[BEEF-vdW, on RPBE's structures] Li3Au2In3 (R3m), (01-15) surface: BEEF-vdW adsorption energy of COOH = -1.15 eV
[BEEF-vdW, on RPBE's structures] Fe₂Ge₃Mn (#65), (001) facet: BEEF-vdW adsorption energy of COOH = -0.79 eV, BEEF-vdW adsorption energy difference (COOH minus HCOO) = 0.62 eV, BEEF-vdW adsorption energy of HCOO = -1.41 eV